Relaxed structures from a DFT study of As on O's site at the perfect basal screw dislocation in ZnO (P63mc)

They can include metastable forms and reference structures, such as a clean host or a free molecule. Learned potentials proposed many of the starting structures, and made any amorphous part.

The host after the guest has left (288 O and 288 Zn atoms), relaxed in r2SCAN:
576
Lattice="16.8602 -15.5683 1.6174 16.7856 15.5684 -1.618 0 0 12.941" pbc="T T T"
Zn 10.492 8.066 -0.652
O 23.576 7.443 -0.603
O 12.359 7.454 -0.457
Zn 12.352 10.678 -0.506
Zn 12.373 5.479 -0.366
Zn 23.606 5.48 -0.365
Zn 21.721 8.084 -0.395
O 16.102 10.059 -0.394
O 21.722 10.06 -0.435
Zn 17.971 10.68 -0.365
O 17.974 7.463 -0.322
Zn 16.105 8.082 -0.347
O 17.963 12.656 -0.324
Zn 16.093 13.276 -0.348
O 16.123 4.866 -0.238
O 21.75 4.861 -0.206
Zn 17.991 5.488 -0.183
O 12.346 2.26 -0.138
Zn 30.114 2.91 -0.131
Zn 16.105 2.895 -0.033
O 17.97 2.276 0.052
O 16.129 -0.318 0.194
Zn 12.381 0.296 0.226
Zn 17.996 0.303 0.237
O 3.934 2.264 0.173
Zn 21.722 2.898 0.163
Zn 16.132 -2.292 0.329
O 12.387 -2.928 0.394
O 18 -2.913 0.365
O 10.535 -0.328 0.424
O 21.737 -0.327 0.357
O 23.564 2.28 0.402
Zn 21.744 -2.3 0.48
Zn 7.721 2.837 0.452
Zn 26.374 5.447 0.468
Zn 10.53 -2.294 0.585
Zn 23.591 0.316 0.574
O 7.728 4.814 0.583
O 10.533 -5.533 0.663
Zn 23.622 -4.895 0.685
O 23.608 -2.916 0.683
O 27.353 -5.523 0.924
Zn 6.802 -4.887 0.997
O 6.791 -2.907 1.017
Zn 27.341 -2.275 0.965
O 27.337 -0.295 1.017
Zn 9.561 5.449 1.016
O 9.554 7.428 0.967
Zn 24.532 8.063 1.015
O 13.295 10.058 1.111
O 29.202 -2.911 1.157
Zn 4.929 -2.296 1.224
O 20.78 7.461 1.222
Zn 13.298 8.081 1.16
Zn 15.162 10.678 1.225
Zn 20.779 10.68 1.184
Zn 6.782 0.325 1.283
Zn 29.199 0.306 1.252
O 9.492 2.224 1.273
Zn 27.323 2.931 1.308
O 24.599 4.828 1.253
O 13.317 4.858 1.252
O 15.166 7.462 1.27
Zn 18.912 8.083 1.296
O 18.91 10.06 1.252
O 15.153 12.655 1.269
Zn 18.902 13.276 1.295
O 4.936 -0.321 1.408
O 32.954 -0.317 1.377
Zn 1.178 0.303 1.435
O 18.935 4.868 1.434
Zn 15.181 5.486 1.38
Zn 20.802 5.491 1.413
O 29.164 2.278 1.479
Zn 13.295 2.89 1.482
O 15.189 -13.296 1.585
O 15.16 2.273 1.585
Zn 18.937 -12.673 1.674
Zn 18.913 2.896 1.669
Zn 15.226 -10.077 1.814
O 13.327 -0.327 1.847
Zn 15.189 0.301 1.81
O 20.773 2.274 1.784
Zn 4.882 2.89 1.793
O 13.367 -10.706 1.854
O 18.96 -10.702 1.858
O 15.195 -2.914 1.949
O 18.933 -0.321 1.857
Zn 20.824 -10.083 1.976
O 15.211 -8.104 1.951
Zn 13.344 -7.485 2.013
Zn 18.953 -7.486 1.984
O 18.949 -5.51 2.015
Zn 15.205 -4.888 1.997
Zn 13.325 -2.299 2.009
Zn 18.939 -2.296 1.981
Zn 9.55 0.309 2.031
Zn 20.799 0.303 1.972
O 6.712 2.226 2.041
Zn 24.555 2.914 2.014
O 20.818 -8.11 2.102
O 13.339 -5.512 2.079
Zn 20.819 -4.898 2.12
O 20.804 -2.922 2.099
O 27.376 4.834 2.06
O 9.579 -8.143 2.208
O 9.575 -2.921 2.206
O 24.551 -0.305 2.196
Zn 6.773 5.447 2.204
Zn 24.56 -7.509 2.305
O 24.56 -5.529 2.302
Zn 9.592 -4.899 2.278
Zn 24.547 -2.282 2.298
Zn 26.415 -4.89 2.543
O 7.741 -5.525 2.615
O 26.402 -2.91 2.582
Zn 7.746 -2.279 2.641
Zn 26.38 0.333 2.641
O 10.521 4.833 2.635
O 23.576 7.442 2.632
Zn 10.492 8.066 2.583
Zn 12.352 10.678 2.73
O 3.985 -2.912 2.839
Zn 30.145 -2.291 2.776
O 12.359 7.454 2.778
Zn 21.721 8.084 2.84
O 16.102 10.059 2.841
O 21.722 10.06 2.801
O 7.79 -0.304 2.861
O 30.144 -0.314 2.866
O 26.31 2.305 2.883
Zn 10.492 2.873 2.892
Zn 12.373 5.479 2.869
Zn 23.606 5.48 2.87
O 17.974 7.463 2.913
Zn 16.105 8.083 2.888
Zn 17.971 10.68 2.871
O 17.963 12.656 2.912
Zn 16.093 13.276 2.887
O 2.122 -0.318 3.05
Zn 3.989 0.312 3.033
Zn 32.011 0.302 2.997
O 16.123 4.866 2.997
O 21.749 4.861 3.03
O 12.346 2.26 3.098
Zn 30.114 2.91 3.104
Zn 17.991 5.488 3.052
Zn 16.133 -12.672 3.205
Zn 16.105 2.895 3.202
O 17.997 -13.298 3.29
O 17.97 2.276 3.287
O 16.16 -10.704 3.431
O 16.129 -0.318 3.429
O 3.934 2.264 3.408
Zn 21.722 2.898 3.398
Zn 12.424 -10.076 3.474
Zn 18.023 -10.078 3.476
Zn 12.381 0.296 3.462
Zn 17.996 0.303 3.473
O 21.766 -10.706 3.593
O 12.402 -8.103 3.631
O 18.014 -8.105 3.602
Zn 16.148 -7.482 3.568
O 16.143 -5.508 3.615
Zn 18.012 -4.889 3.633
O 12.387 -2.928 3.629
O 18 -2.913 3.6
Zn 16.132 -2.292 3.564
O 21.737 -0.327 3.592
O 23.564 2.28 3.638
Zn 21.764 -7.499 3.719
O 21.76 -5.521 3.738
Zn 12.393 -4.903 3.695
Zn 21.744 -2.3 3.715
O 10.535 -0.328 3.659
Zn 7.721 2.837 3.687
Zn 26.374 5.447 3.703
Zn 10.533 -7.513 3.829
Zn 10.53 -2.294 3.82
Zn 23.591 0.316 3.81
O 7.728 4.814 3.818
O 23.621 -8.142 3.924
O 10.533 -5.533 3.898
Zn 23.622 -4.894 3.92
O 23.608 -2.916 3.918
O 27.353 -5.523 4.159
Zn 6.802 -4.886 4.232
Zn 27.341 -2.275 4.201
O 9.554 7.428 4.203
O 6.791 -2.907 4.253
O 27.337 -0.295 4.252
Zn 9.561 5.449 4.251
Zn 24.532 8.063 4.25
O 13.295 10.058 4.346
O 29.202 -2.911 4.393
Zn 13.298 8.081 4.395
Zn 20.779 10.68 4.419
Zn 4.929 -2.296 4.459
Zn 6.782 0.325 4.519
Zn 29.199 0.305 4.487
O 9.492 2.224 4.508
Zn 27.323 2.931 4.543
O 24.599 4.828 4.488
O 13.317 4.858 4.487
O 15.166 7.462 4.505
O 20.78 7.461 4.457
Zn 18.912 8.083 4.531
O 18.91 10.06 4.487
Zn 15.162 10.678 4.46
O 15.153 12.655 4.504
Zn 18.902 13.276 4.531
O 4.936 -0.321 4.643
O 32.954 -0.317 4.612
Zn 15.181 5.486 4.615
Zn 20.802 5.491 4.649
Zn 1.178 0.303 4.67
O 29.164 2.278 4.715
Zn 13.295 2.89 4.717
O 18.935 4.868 4.669
O 15.19 -13.296 4.821
O 15.16 2.273 4.82
Zn 18.937 -12.673 4.909
Zn 18.913 2.897 4.904
Zn 15.226 -10.077 5.049
Zn 15.189 0.301 5.045
O 20.773 2.274 5.019
Zn 4.882 2.89 5.029
O 13.367 -10.706 5.089
O 18.96 -10.702 5.093
O 13.328 -0.327 5.083
O 18.933 -0.321 5.092
Zn 20.824 -10.083 5.212
O 15.211 -8.104 5.186
Zn 13.344 -7.485 5.248
Zn 18.953 -7.486 5.219
Zn 15.205 -4.888 5.232
O 15.195 -2.914 5.184
Zn 13.325 -2.299 5.244
Zn 18.939 -2.296 5.216
Zn 20.798 0.303 5.207
Zn 24.555 2.915 5.249
O 20.818 -8.11 5.338
O 13.339 -5.512 5.314
O 18.949 -5.511 5.251
O 20.804 -2.922 5.334
Zn 9.55 0.309 5.266
O 6.712 2.226 5.276
O 27.376 4.834 5.295
O 9.579 -8.144 5.443
Zn 20.819 -4.898 5.355
O 9.575 -2.921 5.441
O 24.551 -0.305 5.432
Zn 6.773 5.447 5.44
Zn 24.56 -7.509 5.54
O 24.56 -5.529 5.537
Zn 9.592 -4.899 5.513
Zn 24.547 -2.282 5.533
O 7.741 -5.525 5.85
Zn 26.415 -4.89 5.778
O 26.402 -2.91 5.818
Zn 10.492 8.066 5.819
Zn 7.746 -2.279 5.877
Zn 26.38 0.333 5.876
O 10.521 4.833 5.87
O 23.576 7.443 5.868
Zn 30.145 -2.292 6.011
O 12.359 7.454 6.013
O 21.722 10.06 6.036
Zn 12.352 10.678 5.965
O 3.985 -2.912 6.074
O 7.79 -0.304 6.096
O 30.144 -0.314 6.101
O 26.31 2.305 6.118
Zn 10.492 2.872 6.127
Zn 12.373 5.479 6.104
Zn 23.606 5.48 6.105
O 17.974 7.463 6.148
Zn 16.105 8.082 6.123
Zn 21.721 8.084 6.075
O 16.102 10.059 6.076
Zn 17.971 10.68 6.106
O 17.963 12.656 6.147
Zn 16.093 13.276 6.122
Zn 32.011 0.302 6.232
O 16.123 4.866 6.232
O 2.122 -0.318 6.285
Zn 3.989 0.312 6.268
O 12.346 2.26 6.333
Zn 30.114 2.91 6.339
O 21.749 4.861 6.265
Zn 17.991 5.488 6.287
Zn 16.133 -12.672 6.44
Zn 16.105 2.895 6.437
O 17.997 -13.298 6.525
O 17.97 2.276 6.522
O 3.934 2.264 6.643
Zn 21.721 2.899 6.633
O 16.16 -10.704 6.666
Zn 12.424 -10.076 6.709
Zn 18.023 -10.078 6.711
O 16.129 -0.318 6.664
Zn 12.381 0.296 6.697
Zn 17.996 0.303 6.708
O 21.766 -10.706 6.828
O 18.014 -8.105 6.838
Zn 16.148 -7.482 6.803
O 18 -2.913 6.836
Zn 16.131 -2.292 6.8
O 21.737 -0.327 6.827
O 12.401 -8.104 6.866
O 16.143 -5.508 6.85
Zn 12.393 -4.903 6.93
Zn 18.012 -4.889 6.868
O 12.387 -2.928 6.864
O 10.535 -0.328 6.894
O 23.564 2.28 6.873
Zn 7.721 2.837 6.922
Zn 26.374 5.447 6.938
Zn 21.764 -7.499 6.955
O 21.76 -5.521 6.973
Zn 21.744 -2.3 6.95
Zn 23.591 0.316 7.045
Zn 10.533 -7.513 7.064
O 10.533 -5.533 7.133
Zn 10.53 -2.294 7.055
O 7.728 4.814 7.053
O 23.621 -8.142 7.159
Zn 23.622 -4.894 7.156
O 23.608 -2.916 7.154
O 27.353 -5.523 7.394
Zn 27.341 -2.275 7.436
O 9.554 7.428 7.438
Zn 6.802 -4.886 7.467
O 6.791 -2.907 7.488
O 27.337 -0.296 7.487
Zn 9.561 5.449 7.487
Zn 24.532 8.063 7.485
O 29.202 -2.911 7.628
Zn 13.298 8.081 7.63
O 13.295 10.058 7.581
Zn 4.929 -2.296 7.694
Zn 29.199 0.305 7.722
O 9.492 2.224 7.743
O 24.599 4.828 7.723
O 13.317 4.858 7.722
O 15.166 7.462 7.741
O 20.78 7.461 7.693
O 18.91 10.06 7.722
Zn 15.162 10.678 7.695
Zn 20.779 10.68 7.654
O 15.153 12.655 7.739
O 32.954 -0.317 7.847
Zn 6.782 0.325 7.754
Zn 27.323 2.931 7.778
Zn 15.181 5.486 7.85
Zn 18.912 8.083 7.766
Zn 18.902 13.276 7.766
O 4.936 -0.321 7.879
Zn 1.178 0.303 7.905
O 29.164 2.278 7.95
O 18.935 4.868 7.905
Zn 20.802 5.491 7.884
Zn 13.295 2.89 7.952
O 15.19 -13.296 8.056
Zn 18.937 -12.673 8.144
O 15.16 2.273 8.055
Zn 18.913 2.896 8.139
O 13.367 -10.706 8.324
O 18.96 -10.702 8.328
Zn 15.226 -10.077 8.285
O 13.328 -0.327 8.318
O 18.933 -0.321 8.327
Zn 15.189 0.301 8.28
O 20.773 2.274 8.254
Zn 4.882 2.89 8.264
Zn 20.824 -10.083 8.447
O 15.211 -8.104 8.421
O 15.195 -2.914 8.419
Zn 20.798 0.303 8.442
Zn 13.344 -7.485 8.484
Zn 18.953 -7.486 8.454
O 13.339 -5.512 8.549
O 18.949 -5.511 8.486
Zn 15.205 -4.888 8.467
Zn 13.325 -2.299 8.479
Zn 18.939 -2.296 8.451
Zn 9.55 0.309 8.502
O 6.712 2.226 8.511
Zn 24.555 2.915 8.484
O 27.376 4.834 8.53
O 20.818 -8.11 8.573
Zn 20.819 -4.898 8.59
O 20.804 -2.922 8.57
O 9.579 -8.143 8.678
Zn 9.592 -4.899 8.748
O 9.575 -2.921 8.676
O 24.551 -0.305 8.667
Zn 6.773 5.447 8.675
Zn 24.56 -7.509 8.776
O 24.56 -5.529 8.773
Zn 24.547 -2.282 8.768
Zn 26.415 -4.89 9.013
O 7.741 -5.525 9.085
O 26.402 -2.91 9.053
Zn 7.746 -2.279 9.112
Zn 26.38 0.333 9.112
O 10.521 4.833 9.105
O 23.576 7.443 9.103
Zn 10.492 8.066 9.054
Zn 30.145 -2.292 9.246
O 12.359 7.454 9.248
Zn 12.352 10.678 9.2
O 3.985 -2.912 9.309
O 7.79 -0.304 9.332
O 30.144 -0.314 9.337
Zn 12.373 5.479 9.339
Zn 23.606 5.48 9.34
Zn 21.721 8.084 9.311
O 16.102 10.059 9.311
O 21.722 10.06 9.271
Zn 17.971 10.68 9.341
O 26.31 2.305 9.354
Zn 10.492 2.873 9.362
O 17.974 7.463 9.384
Zn 16.105 8.082 9.358
O 17.963 12.656 9.382
Zn 16.093 13.276 9.358
O 2.122 -0.318 9.52
Zn 3.989 0.312 9.504
Zn 32.011 0.302 9.467
O 16.123 4.866 9.468
O 21.749 4.861 9.5
Zn 17.991 5.488 9.523
O 12.346 2.26 9.568
Zn 30.114 2.909 9.574
Zn 16.133 -12.672 9.676
Zn 16.105 2.895 9.673
O 17.997 -13.298 9.76
O 17.97 2.276 9.758
O 16.16 -10.704 9.901
Zn 12.424 -10.076 9.945
Zn 18.023 -10.078 9.946
O 16.129 -0.318 9.9
Zn 12.381 0.296 9.932
Zn 17.996 0.303 9.943
O 3.934 2.264 9.878
Zn 21.721 2.898 9.869
Zn 16.148 -7.482 10.038
Zn 16.132 -2.292 10.035
O 21.766 -10.706 10.064
O 12.402 -8.104 10.101
O 18.014 -8.105 10.073
O 16.143 -5.508 10.086
Zn 18.012 -4.889 10.103
O 12.387 -2.928 10.099
O 18 -2.913 10.071
O 10.535 -0.328 10.129
O 21.737 -0.327 10.063
O 23.564 2.281 10.109
Zn 21.764 -7.499 10.19
O 21.76 -5.521 10.208
Zn 12.393 -4.903 10.165
Zn 21.744 -2.3 10.185
Zn 7.721 2.837 10.158
Zn 26.374 5.447 10.173
Zn 10.533 -7.513 10.299
Zn 10.53 -2.294 10.29
Zn 23.591 0.316 10.28
O 7.728 4.814 10.288
O 23.621 -8.142 10.394
O 10.533 -5.533 10.368
Zn 23.622 -4.895 10.391
O 23.608 -2.916 10.389
O 27.353 -5.523 10.629
Zn 6.802 -4.887 10.702
O 6.791 -2.907 10.723
Zn 27.341 -2.275 10.671
O 27.337 -0.295 10.723
Zn 9.561 5.449 10.722
O 9.554 7.428 10.673
Zn 24.531 8.063 10.721
O 13.295 10.058 10.816
O 29.202 -2.911 10.863
Zn 4.929 -2.296 10.929
O 20.78 7.461 10.928
Zn 13.298 8.081 10.865
Zn 15.162 10.678 10.93
Zn 20.779 10.68 10.889
Zn 6.782 0.325 10.989
Zn 29.199 0.305 10.957
O 9.492 2.224 10.979
Zn 27.323 2.932 11.013
O 24.599 4.829 10.959
O 13.317 4.858 10.957
O 15.166 7.462 10.976
Zn 18.912 8.083 11.002
O 18.911 10.06 10.958
O 15.153 12.655 10.974
Zn 18.902 13.276 11.001
O 4.936 -0.321 11.114
O 32.954 -0.317 11.083
Zn 1.178 0.303 11.141
O 18.935 4.868 11.14
Zn 15.181 5.486 11.085
Zn 20.802 5.491 11.119
O 29.164 2.278 11.185
Zn 13.295 2.89 11.187
O 15.19 -13.296 11.291
O 15.16 2.273 11.29
Zn 18.936 -12.673 11.38
Zn 18.913 2.897 11.374
Zn 15.226 -10.077 11.52
Zn 15.189 0.301 11.516
O 20.773 2.274 11.489
Zn 4.882 2.89 11.499
O 13.367 -10.706 11.56
O 18.96 -10.702 11.563
O 13.328 -0.327 11.553
O 18.933 -0.321 11.562
Zn 20.824 -10.083 11.682
O 15.211 -8.104 11.656
Zn 13.344 -7.485 11.719
Zn 18.953 -7.486 11.69
O 18.949 -5.51 11.721
Zn 15.205 -4.888 11.702
O 15.195 -2.914 11.654
Zn 13.325 -2.299 11.715
Zn 18.939 -2.296 11.687
Zn 9.55 0.309 11.737
Zn 20.798 0.303 11.678
O 6.712 2.226 11.746
Zn 24.556 2.915 11.719
O 20.818 -8.11 11.808
O 13.339 -5.512 11.784
Zn 20.819 -4.898 11.826
O 20.804 -2.922 11.805
O 27.376 4.834 11.766
O 9.579 -8.143 11.914
O 9.575 -2.921 11.911
O 24.551 -0.306 11.902
Zn 6.773 5.447 11.91
Zn 24.56 -7.509 12.011
O 24.56 -5.529 12.008
Zn 9.592 -4.9 11.984
Zn 24.547 -2.282 12.003
Zn 26.415 -4.89 12.249
O 7.741 -5.525 12.32
O 26.402 -2.911 12.288
Zn 7.746 -2.279 12.347
Zn 26.38 0.333 12.347
O 10.521 4.833 12.34
O 3.985 -2.912 12.544
Zn 30.145 -2.292 12.482
O 7.79 -0.304 12.567
O 30.144 -0.314 12.572
O 26.31 2.305 12.589
Zn 10.492 2.873 12.598
Zn 3.989 0.312 12.739
Zn 32.011 0.303 12.702
O 2.122 -0.318 12.755
Zn 16.132 -12.672 12.911
O 17.997 -13.298 12.996
O 16.16 -10.704 13.137
Zn 12.424 -10.076 13.18
Zn 18.023 -10.078 13.181
O 21.766 -10.706 13.299
O 12.401 -8.103 13.337
O 18.014 -8.105 13.308
Zn 16.148 -7.482 13.273
O 16.143 -5.508 13.321
Zn 18.012 -4.889 13.338
Zn 21.764 -7.499 13.425
O 21.76 -5.521 13.443
Zn 12.393 -4.903 13.401
Zn 10.533 -7.513 13.535
O 23.621 -8.142 13.629
